Within r2SCAN, Sc$_6$PdGa$_5$ [Cmmm, No. 65] is found to have an intraband plasma frequency of 2.71 eV, a Fermi velocity v$_F$ (rms) of 3.00 ×10⁵ m/s, a λ × ρ$_0$ of 21.9 ×10⁻¹⁶ Ω m², a plasma frequency along the direction where it is lowest of 2.18 eV, a highest plasma frequency ω$_p$ in any direction of 3.12 eV and a product of resistivity and electron mean free path along the most favourable axis of 15.8 ×10⁻¹⁶ Ω m². Within r2SCAN, Ti$_6$CoTe$_2$ [P$\bar{6}$2m, No. 189] is found to have an Im ε$_{inter}$ at ħω = 3 eV of 23 and an Im ε$_{inter}$ at ħω = 5 eV of 7.6. V$_3$Mn$_2$Fe [P4/mmm, No. 123] was studied in r2SCAN, where its minimum vanadium–iron bond distance d$_{min}$ equals 2.57 angstrom and its minimum vanadium–manganese bond distance d$_{min}$ equals 2.58 angstrom. Within r2SCAN+rVV10, the 121Sb Mössbauer spectrum of CuSbAsTe [R-3m] is found to have a Sb IS vs. InSb of -3.06 mm/s, an e²qQ for Sb of 5.60 mm/s, a principal EFG component V$_{zz}$ at the Sb site of -12.8 ×10²¹ V/m² and a Sb-site field-gradient asymmetry parameter of 0.00.